| Crystal | Symmetry | System | Theory | Result |
|---|---|---|---|---|
| AgCu$_2$I$_4$ | P$\bar{4}$2m, tetragonal | - | GFN1-xTB (tight binding) | elastic constant C$_{33}$ 25.34 GPa; elastic constant C$_{44}$ 9.94 GPa; Poisson's ratio from the Hill-averaged bulk and shear moduli 0.319; polycrystalline P-wave velocity 2.479 km/s; transverse sound velocity v$_t$ of the polycrystalline aggregate 1.279 km/s; Debye temperature from elastic constants 132.7 K |
| CuTa$_2$Sb$_3$ | P$\bar{4}$m2, tetragonal | - | HSE12 | elastic constant C$_{33}$ 274.5 GPa; elastic constant C$_{44}$ 93.44 GPa; Poisson's ratio from the Hill-averaged bulk and shear moduli 0.249; polycrystalline P-wave velocity 4.776 km/s; transverse sound velocity v$_t$ of the polycrystalline aggregate 2.760 km/s; Debye temperature from elastic constants 339.2 K |
| Hg$_2$MgSTe$_2$ | I$\bar{4}$m2, tetragonal | - | DFT-PBEsol | elastic constant C$_{33}$ 52.82 GPa; elastic constant C$_{44}$ 14.57 GPa; Poisson's ratio from the Hill-averaged bulk and shear moduli 0.373; polycrystalline P-wave velocity 3.080 km/s; transverse sound velocity v$_t$ of the polycrystalline aggregate 1.387 km/s; Debye temperature from elastic constants 148.3 K |
| MgInAsSe | R3m, rhombohedral | - | DFT-PBEsol | elastic constant C$_{33}$ 82.81 GPa; elastic constant C$_{44}$ 15.81 GPa; Poisson's ratio from the Hill-averaged bulk and shear moduli 0.326; polycrystalline P-wave velocity 4.173 km/s; transverse sound velocity v$_t$ of the polycrystalline aggregate 2.120 km/s; Debye temperature from elastic constants 234.6 K |
| Y$_2$AsBi | P4/mmm, tetragonal | - | BLYP | elastic constant C$_{33}$ 134.7 GPa; elastic constant C$_{44}$ 31.00 GPa; Poisson's ratio from the Hill-averaged bulk and shear moduli 0.230; polycrystalline P-wave velocity 4.172 km/s; transverse sound velocity v$_t$ of the polycrystalline aggregate 2.471 km/s; Debye temperature from elastic constants 263.2 K |
| K2MgCl2I2 | I4/mmm | at 1.5 GPa | DFT-PBEsol | elastic constant C$_{33}$ 47.23 GPa; elastic constant C$_{44}$ 6.00 GPa; Poisson's ratio from the Hill-averaged bulk and shear moduli 0.312; polycrystalline P-wave velocity 3.530 km/s; transverse sound velocity v$_t$ of the polycrystalline aggregate 1.845 km/s; Debye temperature from elastic constants 199.6 K |
| Zr$_4$N$_2$SbS | P$\bar{6}$m2, hexagonal | - | DFT-PBEsol | elastic constant C$_{33}$ 286.0 GPa; elastic constant C$_{44}$ 126.8 GPa; Poisson's ratio from the Hill-averaged bulk and shear moduli 0.280; polycrystalline P-wave velocity 6.344 km/s; transverse sound velocity v$_t$ of the polycrystalline aggregate 3.506 km/s; Debye temperature from elastic constants 464.2 K |
| TiGeO4 | I-4 | - | DFT (r2SCAN) | elastic constant C$_{33}$ 42.96 GPa; elastic constant C$_{44}$ 4.09 GPa; Poisson's ratio from the Hill-averaged bulk and shear moduli 0.144; polycrystalline P-wave velocity 3.097 km/s; transverse sound velocity v$_t$ of the polycrystalline aggregate 1.998 km/s; Debye temperature from elastic constants 238.5 K |
| K$_2$CdTiO$_4$ | I$\bar{4}$, tetragonal | - | DFT-PBEsol | elastic constant C$_{33}$ 38.22 GPa; elastic constant C$_{44}$ 23.42 GPa; Poisson's ratio from the Hill-averaged bulk and shear moduli 0.370; polycrystalline P-wave velocity 4.089 km/s; transverse sound velocity v$_t$ of the polycrystalline aggregate 1.859 km/s; Debye temperature from elastic constants 241.2 K |
| Ta$_4$FeCu$_3$ | P4/mmm, tetragonal | - | DFT-PBEsol | elastic constant C$_{33}$ 265.9 GPa; elastic constant C$_{44}$ 97.72 GPa; Poisson's ratio from the Hill-averaged bulk and shear moduli 0.378; polycrystalline P-wave velocity 4.457 km/s; transverse sound velocity v$_t$ of the polycrystalline aggregate 1.977 km/s; Debye temperature from elastic constants 273.1 K |
| Sr$_5$Se$_4$Te | I4/m, tetragonal | - | DFT-PBEsol | elastic constant C$_{33}$ 100.4 GPa; elastic constant C$_{44}$ 19.53 GPa; Poisson's ratio from the Hill-averaged bulk and shear moduli 0.238; polycrystalline P-wave velocity 4.103 km/s; transverse sound velocity v$_t$ of the polycrystalline aggregate 2.407 km/s; Debye temperature from elastic constants 252.5 K |
| α-Ta$_3$Ge | - | - | DFT (r2SCAN) | elastic constant C$_{33}$ 373.5 GPa; elastic constant C$_{44}$ 67.73 GPa; Poisson's ratio from the Hill-averaged bulk and shear moduli 0.333; polycrystalline P-wave velocity 4.628 km/s; transverse sound velocity v$_t$ of the polycrystalline aggregate 2.314 km/s; Debye temperature from elastic constants 299.0 K |
| beta-MoNi$_4$ | - | - | DFT (r2SCAN) | elastic constant C$_{33}$ 329.9 GPa; elastic constant C$_{44}$ 142.4 GPa; Poisson's ratio from the Hill-averaged bulk and shear moduli 0.326; polycrystalline P-wave velocity 6.259 km/s; transverse sound velocity v$_t$ of the polycrystalline aggregate 3.183 km/s; Debye temperature from elastic constants 472.9 K |
| RhAl$_3$ | P6$_3$/mmc, hexagonal | - | DFT-PBEsol | elastic constant C$_{33}$ 313.4 GPa; elastic constant C$_{44}$ 52.95 GPa; Poisson's ratio from the Hill-averaged bulk and shear moduli 0.327; polycrystalline P-wave velocity 6.603 km/s; transverse sound velocity v$_t$ of the polycrystalline aggregate 3.347 km/s; Debye temperature from elastic constants 451.7 K |
| LiBa2AgP2 | P-6m2 | - | AM05 | elastic constant C$_{33}$ 72.85 GPa; elastic constant C$_{44}$ 31.62 GPa; Poisson's ratio from the Hill-averaged bulk and shear moduli 0.222; polycrystalline P-wave velocity 4.322 km/s; transverse sound velocity v$_t$ of the polycrystalline aggregate 2.584 km/s; Debye temperature from elastic constants 291.1 K |
| BaLa5Se8 | I-4 | - | DFT-PBEsol | elastic constant C$_{33}$ 126.9 GPa; elastic constant C$_{44}$ 31.40 GPa; Poisson's ratio from the Hill-averaged bulk and shear moduli 0.281; polycrystalline P-wave velocity 4.141 km/s; transverse sound velocity v$_t$ of the polycrystalline aggregate 2.287 km/s; Debye temperature from elastic constants 254.7 K |
| Mg$_3$Ru$_2$In$_2$ | R$\bar{3}$m, rhombohedral | - | hybrid DFT (HSE06) | elastic constant C$_{33}$ 168.0 GPa; elastic constant C$_{44}$ 46.29 GPa; Poisson's ratio from the Hill-averaged bulk and shear moduli 0.287; polycrystalline P-wave velocity 4.809 km/s; transverse sound velocity v$_t$ of the polycrystalline aggregate 2.628 km/s; Debye temperature from elastic constants 333.7 K |
| Sc$_4$CoAu$_2$Ga | R$\bar{3}$m, rhombohedral | - | DFT (r2SCAN) | elastic constant C$_{33}$ 183.9 GPa; elastic constant C$_{44}$ 34.42 GPa; Poisson's ratio from the Hill-averaged bulk and shear moduli 0.348; polycrystalline P-wave velocity 4.455 km/s; transverse sound velocity v$_t$ of the polycrystalline aggregate 2.150 km/s; Debye temperature from elastic constants 273.5 K |
| CaNi$_2$Ga | P6$_3$/mmc, hexagonal | - | DFT-PBEsol | elastic constant C$_{33}$ 94.38 GPa; elastic constant C$_{44}$ 18.11 GPa; Poisson's ratio from the Hill-averaged bulk and shear moduli 0.293; polycrystalline P-wave velocity 4.669 km/s; transverse sound velocity v$_t$ of the polycrystalline aggregate 2.527 km/s; Debye temperature from elastic constants 324.1 K |
| TiSn$_2$NbTe$_8$ | P3m1, trigonal | - | r2SCAN+D3(BJ) | elastic constant C$_{33}$ 27.02 GPa; elastic constant C$_{44}$ 9.71 GPa; Poisson's ratio from the Hill-averaged bulk and shear moduli 0.267 |
| LiScSn$_2$O$_6$ | R3, rhombohedral | - | DFT-PBEsol | elastic constant C$_{33}$ 221.5 GPa; elastic constant C$_{44}$ 76.30 GPa; Poisson's ratio from the Hill-averaged bulk and shear moduli 0.278; polycrystalline P-wave velocity 6.573 km/s; transverse sound velocity v$_t$ of the polycrystalline aggregate 3.644 km/s; Debye temperature from elastic constants 535.2 K |
| ZnGa$_2$GeN$_4$ | I$\bar{4}$2m, tetragonal | - | DFT-PBEsol | elastic constant C$_{33}$ 264.9 GPa; elastic constant C$_{44}$ 148.6 GPa; Poisson's ratio from the Hill-averaged bulk and shear moduli 0.267; polycrystalline P-wave velocity 7.271 km/s; transverse sound velocity v$_t$ of the polycrystalline aggregate 4.102 km/s; Debye temperature from elastic constants 604.9 K |
| Rb$_2$CaSe$_2$O$_8$ | R$\bar{3}$m, rhombohedral | constrained to the Rb$_2$PbSe$_2$O$_8$ lattice | DFT (r2SCAN) | elastic constant C$_{33}$ 63.41 GPa; elastic constant C$_{44}$ 16.69 GPa; Poisson's ratio from the Hill-averaged bulk and shear moduli 0.281; polycrystalline P-wave velocity 3.845 km/s; transverse sound velocity v$_t$ of the polycrystalline aggregate 2.124 km/s; Debye temperature from elastic constants 277.5 K |
| In$_3$AlNSb$_3$ | P3m1, trigonal | - | DFT (r2SCAN) | elastic constant C$_{33}$ 109.0 GPa; elastic constant C$_{44}$ 19.55 GPa; Poisson's ratio from the Hill-averaged bulk and shear moduli 0.374; Vickers hardness predicted by an empirical model 2.185 GPa; polycrystalline P-wave velocity 3.625 km/s; transverse sound velocity v$_t$ of the polycrystalline aggregate 1.626 km/s |
| MoSTe | P6$_3$mc, hexagonal | - | optB88-vdW | elastic constant C$_{33}$ 57.08 GPa; elastic constant C$_{44}$ 15.31 GPa; Poisson's ratio from the Hill-averaged bulk and shear moduli 0.238 |
| CsCdIrCl$_6$ | P312, trigonal | - | DFT-PBEsol | elastic constant C$_{33}$ 20.92 GPa; elastic constant C$_{44}$ 6.35 GPa; Poisson's ratio from the Hill-averaged bulk and shear moduli 0.333; polycrystalline P-wave velocity 2.675 km/s; transverse sound velocity v$_t$ of the polycrystalline aggregate 1.340 km/s; Debye temperature from elastic constants 142.2 K |
| Ta$_4$Os | I4/m, tetragonal | - | hybrid DFT (HSE06) | elastic constant C$_{33}$ 390.6 GPa; elastic constant C$_{44}$ 110.2 GPa; Poisson's ratio from the Hill-averaged bulk and shear moduli 0.321; polycrystalline P-wave velocity 4.622 km/s; transverse sound velocity v$_t$ of the polycrystalline aggregate 2.373 km/s; Debye temperature from elastic constants 307.3 K |
| MgSc$_4$Ag$_2$Zn | R$\bar{3}$m, rhombohedral | - | DFT (r2SCAN) | elastic constant C$_{33}$ 146.3 GPa; elastic constant C$_{44}$ 27.21 GPa; Poisson's ratio from the Hill-averaged bulk and shear moduli 0.306; polycrystalline P-wave velocity 4.925 km/s; transverse sound velocity v$_t$ of the polycrystalline aggregate 2.603 km/s; Debye temperature from elastic constants 317.7 K |
| BaCa$_2$Zn$_2$CdSn | R3m, rhombohedral | - | DFT (r2SCAN) | elastic constant C$_{33}$ 34.89 GPa; elastic constant C$_{44}$ 18.99 GPa; Poisson's ratio from the Hill-averaged bulk and shear moduli 0.258; polycrystalline P-wave velocity 3.453 km/s; transverse sound velocity v$_t$ of the polycrystalline aggregate 1.971 km/s; Debye temperature from elastic constants 211.9 K |
| Li$_2$ThN$_2$ | P$\bar{3}$m1, trigonal | - | DFT-PBEsol | elastic constant C$_{33}$ 181.7 GPa; elastic constant C$_{44}$ 59.15 GPa; Poisson's ratio from the Hill-averaged bulk and shear moduli 0.272; polycrystalline P-wave velocity 5.370 km/s; transverse sound velocity v$_t$ of the polycrystalline aggregate 3.007 km/s; Debye temperature from elastic constants 426.5 K |
| Y$_2$RePt$_3$Si$_4$ | P$\bar{4}$m2, tetragonal | - | hybrid DFT (HSE06) | elastic constant C$_{33}$ 258.6 GPa; elastic constant C$_{44}$ 68.32 GPa; Poisson's ratio from the Hill-averaged bulk and shear moduli 0.316; polycrystalline P-wave velocity 5.151 km/s; transverse sound velocity v$_t$ of the polycrystalline aggregate 2.672 km/s; Debye temperature from elastic constants 346.4 K |
| SrSnO3 | R-3 | - | DFT-PBEsol | elastic constant C$_{33}$ 154.9 GPa; elastic constant C$_{44}$ 46.80 GPa; Poisson's ratio from the Hill-averaged bulk and shear moduli 0.325; polycrystalline P-wave velocity 5.614 km/s; transverse sound velocity v$_t$ of the polycrystalline aggregate 2.861 km/s; Debye temperature from elastic constants 389.6 K |